- strontium calcium phosphide (Sr<sub>7</sub>CaP<sub>4</sub>) (#160): HISS (remark: doubtful: it includes the strain energy of another functional's geometry) energy of mixing from Sr2P and Ca2P in the R-3m structure 1.225 meV/atom